Simulation summary

| Crystal | Symmetry | System | Method | Remark | Result |
|---|---|---|---|---|---|
| 3R delafossite YCuO2 | - | magnesium-on-yttrium substitution, in the growth that favours it most | r2SCAN with HSE06 band edges | further charges may be stable | defect formation energy of the 0 charge state for EF at the valence band edge 1.44 eV; defect formation energy of the -1 charge state for EF at the valence band edge 2.11 eV |
| BaYZn3GaO7 | P63mc | (10-10) face, terminated by half a plane of O over BaYZn | r2SCAN meta-GGA | - | γ_surf 1.23 J m-2 |
| Ca2Ir2Si | C2/c | (0 0 1) face, terminated by Si over Ca | r2SCAN meta-GGA | - | work function 3.45 eV |
| Y5Al2Sb | I4/mcm | (001) surface, ending in Sb over 2 Y | r2SCAN meta-GGA | - | work function 4.13 eV |
| Zr0.75Lu0.25Ge2 | Cmcm | random alloy | r2SCAN meta-GGA | - | mean Zr–Ge NN distance 2.91 Å; mean Lu–Ge NN distance 2.93 Å |
| wurtzite-derived magnesium germanium nitride | - | antimony-on-germanium substitution | r2SCAN with HSE06 band edges | - | number of unpaired electrons per defect of charge +1 0.00; number of unpaired electrons per defect of charge 0 1; number of unpaired electrons per defect of charge -1 0.00 |
| kagome Fe3Sn2 | R-3m | dilute La solute | r2SCAN meta-GGA | it replaces Sn; with a chemical potential of 0.0 eV for the replaced atom | enthalpy of dissolution of the solute from its elemental form -0.22 eV |
| yttrium pentaphosphide | P21/m | selenium-on-phosphorus substitution, site 4f at 0.29 0.53 0.4, in the growth that favours it most | r2SCAN with HSE06 band edges | further charges may be stable | E_form (EF at midgap) 0.94 eV |
| beta-gallium sesquiselenide | - | gallium vacancy, site 4a at 0 0.09 0 | r2SCAN with HSE06 band edges | - | free-to-bound emission linewidth at 300 K (hole capture in charge state -2) 0.51 eV |
| CaMg2As2 | P-3m1 | aluminum-on-magnesium substitution | DD-RSH-CAM | - | E(+1/0) - E_VBM 2.08 eV; E_CBM - E(+1/0) 0.03 eV |
| Ag2BeSiTe4 | I-4 | (1 1 0) face, terminated by half a plane of AgBe over Te, from the bulk band edges | r2SCAN+rVV10 | - | CBM depth below vacuum 4.17 eV |
| indium gallium zinc oxide | P2/m | zinc antisite on the gallium site adjacent to a nitrogen-on-oxygen substitution, an ordered alloy | HSE06 hybrid DFT | the host may rearrange around N_O–Zn_Ga(+4); N_O–Zn_Ga(+4) may not be converged | spin magnetic moment in the +4 charge state 0 Bohr magnetons |
| RbGaCr2O8 | C2/m | phosphorus-on-chromium substitution, in equilibrium with the phases into which the crystal would decompose | r2SCAN with HSE06 band edges | - | E_form (EF at midgap) 1.15 eV |
| AuI | P42/ncm | (001) surface, ending in I over 2 Au | r2SCAN+rVV10 | - | energy per unit area to cleave the crystal 18.4 meV/Å^2; scalar surface stress ½ Tr f (positive if tensile) 0.0 N/m |
| SnO | P4/nmm | Sb migration by the interstitial mechanism, tetragonal, charge +1 | HSE06 hybrid DFT | - | Em in the (0 0 1) plane 0.53 eV |
| SrHfSi3O9 | P-6c2 | P on Si's site | HSE06 hybrid DFT | - | E(+1/-1) - E_VBM 5.13 eV; E_CBM - E(+1/-1) 1.42 eV |
| CaCuN | P42/mmc | interstitial H, in the growth that favours it most | r2SCAN with HSE06 band edges | - | E_form (EF at midgap) 1.09 eV |
| BiSbTe3 | R3m | (0001) surface, ending in Te over Sb, from the bulk band edges | r2SCAN+rVV10 | - | E_vac − E_VBM 4.83 eV |
| PtGeSe | Pca21 | platinum vacancy, in the growth that favours it most | r2SCAN with HSE06 band edges | further charges may be stable | E_form (EF at midgap) 2.54 eV |
| CuHg2AlS4 | I-4 | hydrogen in an interstitial position, in the growth that favours it most | r2SCAN with HSE06 band edges | - | defect formation energy of the +1 charge state for EF at the valence band edge 0.37 eV; defect formation energy of the 0 charge state for EF at the valence band edge 1.70 eV; defect formation energy of the -1 charge state for EF at the valence band edge 3.57 eV |
| cadmium germanium diphosphide chalcopyrite | - | lithium-on-cadmium substitution, in the growth that favours it most | r2SCAN with HSE06 band edges | - | defect formation energy of the 0 charge state for EF at the valence band edge 1.05 eV; defect formation energy of the -1 charge state for EF at the valence band edge 1.08 eV |
| CaZnSn | P63/mmc | (10-10) face, terminated by Zn (out of ZnSn) over Sn (out of ZnSn) and 2 Ca | r2SCAN meta-GGA | - | outward relaxation of surface Zn atoms relative to the slab center -0.29 Å |
| AuInSe2 | I-42m | (0 0 1) face, terminated by Au over 2 Se, from the bulk band edges | r2SCAN+rVV10 | - | CBM depth below vacuum 4.22 eV |
| zircon-type hafnium(IV) silicate | - | hydrogen interstitial migration, charge state +1 | RPA+ on r2SCAN's orbitals | this method missed its lab check | migration energy Em parallel to [0 0 1] 0.47 eV |
| kiddcreekite Cu6SnWS8 | - | samarium-on-copper substitution, in the growth that favours it most | r2SCAN with HSE06 band edges | further charges may be stable | E_form (EF at midgap) 2.42 eV |
| AgInSeS | Cc | silver vacancy | r2SCAN+rVV10 with HSE06 band edges | - | E(0/-1) - E_VBM 0.05 eV; E_CBM - E(0/-1) 1.17 eV |
| La2Cu2O2TeS | P4mm | magnesium-on-copper substitution | r2SCAN with HSE06 band edges | further charges may be stable | free-to-bound emission linewidth at 300 K (hole capture in charge state -1) 0.47 eV |
| CaBiRuO6 | P-31c | (2-1-12) face, terminated by O over half a plane of CaO2 and O | r2SCAN meta-GGA | - | Ru magnetic moment (topmost sites, within atomic spheres) 0.33 Bohr magnetons |
| Sr2MgWO6 | I4/m | Mg on Sr's site | DD-RSH-CAM | - | E(+2/0) - E_VBM 1.88 eV; E_CBM - E(+2/0) 3.87 eV; E(0/-1) - E_VBM 5.04 eV; E_CBM - E(0/-1) 0.71 eV |
| RbH2I3O9 | P1 | hydrogen self-interstitial, in equilibrium with the phases into which the crystal would decompose | r2SCAN with HSE06 band edges | - | E_form (EF at midgap) 1.23 eV |
| Cu2CdSiSeS3 | Cm | (0 0 1) face, terminated by half a plane of Cu over 2 S, from the bulk band edges | r2SCAN meta-GGA | - | CBM depth below vacuum 3.81 eV |
| CsHIF7 | P-1 | neutral hydrogen vacancy, H-rich | r2SCAN meta-GGA | - | unrelaxed formation energy E_f 3.91 eV; change in total magnetic moment 1 Bohr magnetons |